Simulation summary

According to DFT-r2SCAN, Na2TiF6 (P321) has a Na c-axis RMS displacement at 298 K of 0.137 Å, a √⟨u_⊥c²⟩ of Na at 298 K of 0.134 Å, a Ti c-axis RMS displacement at 298 K of 0.124 Å, a √⟨u_⊥c²⟩ of Ti at 298 K of 0.112 Å, a F c-axis RMS displacement at 298 K of 0.157 Å and a √⟨u_⊥c²⟩ of F at 298 K of 0.149 Å.

According to r2SCAN+rVV10, MgCdTe2 (Amm2) has an RMS atomic displacement (Mg, a axis, 298 K) of 0.143 Å, an rms vibrational amplitude of Mg in the b direction at 298 K of 0.164 Å, a Mg c-axis RMS displacement at 298 K of 0.153 Å, an RMS atomic displacement (Cd, a axis, 298 K) of 0.143 Å, an rms vibrational amplitude of Cd in the b direction at 298 K of 0.148 Å and a Cd c-axis RMS displacement at 298 K of 0.191 Å.

According to r2SCAN+U, Cs2VF6 (Immm) has an RMS atomic displacement (V, a axis, 298 K) of 0.152 Å.

At the DFT-r2SCAN level, K2ZnGe2O6 (C2221) shows an RMS atomic displacement (Ge, a axis, 298 K) of 0.098 Å, an rms vibrational amplitude of Ge in the b direction at 298 K of 0.091 Å, a Ge c-axis RMS displacement at 298 K of 0.085 Å, an RMS atomic displacement (O, a axis, 298 K) of 0.125 Å, an rms vibrational amplitude of O in the b direction at 298 K of 0.124 Å and an O c-axis RMS displacement at 298 K of 0.125 Å.

At the r2SCAN+rVV10 level, Ag2In2Se3S (C2) shows an RMS atomic displacement (Se, a axis, 298 K) of 0.148 Å, an rms vibrational amplitude of Se in the b direction at 298 K of 0.135 Å, a Se c-axis RMS displacement at 298 K of 0.134 Å, an RMS atomic displacement (S, a axis, 298 K) of 0.126 Å, an rms vibrational amplitude of S in the b direction at 298 K of 0.143 Å and a S c-axis RMS displacement at 298 K of 0.142 Å.

According to DFT-r2SCAN, MnAlCr2Se6 (R3) has a Mn c-axis RMS displacement at 298 K of 0.094 Å, a √⟨u_⊥c²⟩ of Mn at 298 K of 0.089 Å, an Al c-axis RMS displacement at 298 K of 0.100 Å, a √⟨u_⊥c²⟩ of Al at 298 K of 0.098 Å, a Cr c-axis RMS displacement at 298 K of 0.087 Å and a √⟨u_⊥c²⟩ of Cr at 298 K of 0.082 Å.

According to r2SCAN+rVV10, Cd(OH)Cl (P63mc) has a Cl c-axis RMS displacement at 298 K of 0.120 Å and a √⟨u_⊥c²⟩ of Cl at 298 K of 0.126 Å.

At the r2SCAN+rVV10 level, AgCuPSe4 (I-4) shows a Se c-axis RMS displacement at 298 K of 0.162 Å and a √⟨u_⊥c²⟩ of Se at 298 K of 0.142 Å.

At the r2SCAN+U level, TiV3O8 (P1) shows an RMS atomic displacement (Ti, a axis, 298 K) of 0.059 Å, an rms vibrational amplitude of Ti in the b direction at 298 K of 0.062 Å, a Ti c-axis RMS displacement at 298 K of 0.061 Å, an RMS atomic displacement (V, a axis, 298 K) of 0.061 Å, an rms vibrational amplitude of V in the b direction at 298 K of 0.060 Å and a V c-axis RMS displacement at 298 K of 0.062 Å.

At the r2SCAN+U level, Ga2CrVO6 (R3) shows a Ga c-axis RMS displacement at 298 K of 0.066 Å, a √⟨u_⊥c²⟩ of Ga at 298 K of 0.061 Å, a Cr c-axis RMS displacement at 298 K of 0.056 Å, a √⟨u_⊥c²⟩ of Cr at 298 K of 0.054 Å, a V c-axis RMS displacement at 298 K of 0.059 Å and a √⟨u_⊥c²⟩ of V at 298 K of 0.057 Å.

According to DFT-r2SCAN, KPt2S3 (R-3m) has a K c-axis RMS displacement at 298 K of 0.143 Å, a √⟨u_⊥c²⟩ of K at 298 K of 0.199 Å, a Pt c-axis RMS displacement at 298 K of 0.131 Å, a √⟨u_⊥c²⟩ of Pt at 298 K of 0.083 Å, a S c-axis RMS displacement at 298 K of 0.135 Å and a √⟨u_⊥c²⟩ of S at 298 K of 0.097 Å.

According to DFT-r2SCAN, CuBeGaSe3 (Cm) has an RMS atomic displacement (Cu, a axis, 298 K) of 0.116 Å, an rms vibrational amplitude of Cu in the b direction at 298 K of 0.119 Å, a Cu c-axis RMS displacement at 298 K of 0.117 Å, an RMS atomic displacement (Be, a axis, 298 K) of 0.102 Å, an rms vibrational amplitude of Be in the b direction at 298 K of 0.105 Å and a Be c-axis RMS displacement at 298 K of 0.103 Å.

According to DFT-r2SCAN, AgBiMo2O8 (I-4) has an O c-axis RMS displacement at 298 K of 0.112 Å and a √⟨u_⊥c²⟩ of O at 298 K of 0.111 Å.

According to DFT-r2SCAN, NaNiIO6 (P312) has a Na c-axis RMS displacement at 298 K of 0.105 Å, a √⟨u_⊥c²⟩ of Na at 298 K of 0.120 Å, a Ni c-axis RMS displacement at 298 K of 0.082 Å, a √⟨u_⊥c²⟩ of Ni at 298 K of 0.059 Å, an I c-axis RMS displacement at 298 K of 0.080 Å and a √⟨u_⊥c²⟩ of I at 298 K of 0.057 Å.

According to DFT-r2SCAN, Cu2HgGeSe2S2 (C2) has an RMS atomic displacement (S, a axis, 298 K) of 0.097 Å, an rms vibrational amplitude of S in the b direction at 298 K of 0.101 Å and a S c-axis RMS displacement at 298 K of 0.102 Å.

According to r2SCAN+rVV10, CoFeS2 (Aem2) has an RMS atomic displacement (S, a axis, 298 K) of 0.100 Å, an rms vibrational amplitude of S in the b direction at 298 K of 0.098 Å and a S c-axis RMS displacement at 298 K of 0.113 Å.

According to r2SCAN+U, InAlVF6 (P312) has a F c-axis RMS displacement at 298 K of 0.158 Å and a √⟨u_⊥c²⟩ of F at 298 K of 0.132 Å.

According to r2SCAN+rVV10, 3R-NbS2 (R3m) has a Nb c-axis RMS displacement at 298 K of 0.096 Å, a √⟨u_⊥c²⟩ of Nb at 298 K of 0.065 Å, a S c-axis RMS displacement at 298 K of 0.090 Å and a √⟨u_⊥c²⟩ of S at 298 K of 0.081 Å.

At the DFT-r2SCAN level, Cu2InAlSe2S2 (P1) shows an RMS atomic displacement (Al, a axis, 298 K) of 0.097 Å, an rms vibrational amplitude of Al in the b direction at 298 K of 0.097 Å, an Al c-axis RMS displacement at 298 K of 0.095 Å, an RMS atomic displacement (Se, a axis, 298 K) of 0.096 Å, an rms vibrational amplitude of Se in the b direction at 298 K of 0.096 Å and a Se c-axis RMS displacement at 298 K of 0.099 Å.

At the DFT-r2SCAN level, Ag2Al2Se3S (C2) shows an RMS atomic displacement (Ag, a axis, 298 K) of 0.180 Å, an rms vibrational amplitude of Ag in the b direction at 298 K of 0.163 Å, an Ag c-axis RMS displacement at 298 K of 0.180 Å, an RMS atomic displacement (Al, a axis, 298 K) of 0.105 Å, an rms vibrational amplitude of Al in the b direction at 298 K of 0.108 Å and an Al c-axis RMS displacement at 298 K of 0.108 Å.

At the DFT-r2SCAN level, FeGeOS (Pca21) shows an RMS atomic displacement (O, a axis, 298 K) of 0.156 Å, an rms vibrational amplitude of O in the b direction at 298 K of 0.107 Å, an O c-axis RMS displacement at 298 K of 0.107 Å, an RMS atomic displacement (S, a axis, 298 K) of 0.123 Å, an rms vibrational amplitude of S in the b direction at 298 K of 0.112 Å and a S c-axis RMS displacement at 298 K of 0.122 Å.

According to DFT-r2SCAN, Cu4In3AlSe8 (P1) has an RMS atomic displacement (Al, a axis, 298 K) of 0.101 Å, an rms vibrational amplitude of Al in the b direction at 298 K of 0.100 Å, an Al c-axis RMS displacement at 298 K of 0.102 Å, an RMS atomic displacement (Se, a axis, 298 K) of 0.103 Å, an rms vibrational amplitude of Se in the b direction at 298 K of 0.104 Å and a Se c-axis RMS displacement at 298 K of 0.104 Å.

According to DFT-r2SCAN, PbMgO3 (R3c) has a Pb c-axis RMS displacement at 298 K of 0.064 Å, a √⟨u_⊥c²⟩ of Pb at 298 K of 0.060 Å, a Mg c-axis RMS displacement at 298 K of 0.076 Å, a √⟨u_⊥c²⟩ of Mg at 298 K of 0.072 Å, an O c-axis RMS displacement at 298 K of 0.080 Å and a √⟨u_⊥c²⟩ of O at 298 K of 0.073 Å.

According to DFT-r2SCAN, SrGeS2 (Pm) has an RMS atomic displacement (S, a axis, 298 K) of 0.109 Å, an rms vibrational amplitude of S in the b direction at 298 K of 0.103 Å and a S c-axis RMS displacement at 298 K of 0.094 Å.